DFT results

[r²SCAN] TiTaCN [#31]: E_form = -1.16 eV atom⁻¹
[BEEF-vdW] TaTiSi4 [#22]: E_form = -0.49 eV atom⁻¹
[PBEsol+D3(BJ)] BaCaGeBi [#47] (remark: doubtful: it includes the strain energy of another functional's geometry): E_form = -0.60 eV atom⁻¹
[PET-OMat-S (machine-learned potential)] LiNa2As9 [#12]: E_form = 0.01 eV atom⁻¹
[PET-OMat-S (machine-learned potential)] GaTlLa4Mg2N2 [#139]: E_form = -0.74 eV atom⁻¹
[HSE06] Ca2SrI6 [P-62m]: E_form = -1.77 eV atom⁻¹
[r²SCAN] ordered Mg0.5Hg0.5Te [#156]: E_form = -0.62 eV atom⁻¹
[MACE-MPA-0 (machine-learned potential)] GaBiAg2S4 [#82]: E_form = -0.33 eV atom⁻¹
[vdW-DF3-opt2] Rb3ClBr2 [P-3m1]: E_form = -2.04 eV atom⁻¹
[r2SCAN+rVV10] D03 GaFe3 (remark: doubtful: it includes the strain energy of another functional's geometry): E_form = -0.08 eV atom⁻¹
[PBEsol] ZnCu2Sr2 [#71]: E_form = -0.08 eV atom⁻¹
[r²SCAN] AgNaF2 [#194]: E_form = -2.08 eV atom⁻¹
[HSE06] Co3PdGeSi3 [#146] (remark: doubtful: it includes the strain energy of another functional's geometry): E_form = -0.23 eV atom⁻¹
[PET-OMat-S (machine-learned potential)] VZr3Ta2N6 [#187]: E_form = -1.37 eV atom⁻¹
[r²SCAN] Ag3Au [#25] (remark: doubtful: it includes the strain energy of another functional's geometry): E_form = -0.04 eV atom⁻¹
[r2SCAN+SOC] SnGaPt10 [#2] (remark: doubtful: it includes the strain energy of another functional's geometry): E_form = -0.21 eV atom⁻¹
[HSE06] InPt2Sr2 [#71] (remark: doubtful: it includes the strain energy of another functional's geometry): E_form = -0.86 eV atom⁻¹
[r²SCAN] AlPtCaBa [#160]: E_form = -0.69 eV atom⁻¹
[r2SCAN+D3(BJ)] KNaCdTe2 [I-4m2]: E_form = -0.94 eV atom⁻¹
[r²SCAN] Ag3K3Sb2 [#166]: E_form = -0.43 eV atom⁻¹
[r2SCAN+D4+SOC] Ga5In2P3As4 [#160] (remark: doubtful: it includes the strain energy of another functional's geometry): E_form = -0.42 eV atom⁻¹
[PBEsol] AlRuSc2 [#225]: E_form = -0.50 eV atom⁻¹
[r2SCAN+rVV10] chalcopyrite InLiTe2 [#122] (remark: doubtful: it includes the strain energy of another functional's geometry): E_form = -0.75 eV atom⁻¹
[MS-B86bl] SnHf2Se6 [#148] (remark: doubtful: it includes the strain energy of another functional's geometry): E_form = -0.92 eV atom⁻¹